Formula; System; Method; Remark; Result
an isolated pair of neutral Ne and Si atoms; lowest electronic state found, classical scattering by the repulsive part of the potential, by centre-of-mass energy; scalar-relativistic ωB97M-V; not checked against measurements; "momentum transfer cross-section σmt at a collision energy of 100 eV 2.20 Å²; momentum transfer cross-section σmt at a collision energy of 300 eV 1.27 Å²; momentum transfer cross-section σmt at a collision energy of 1000 eV 0.519 Å²; momentum transfer cross-section σmt at a collision energy of 3000 eV 0.207 Å²"
isolated neutral Hg–Bi atom pair; lowest-lying state found, measured from the free-atom dissociation limit; scalar-relativistic CCSD(T); not checked against measurements; "V(r = 0.9 Å) 681.1 eV; V(r = 1 Å) 432.8 eV; V(r = 1.1 Å) 278.7 eV"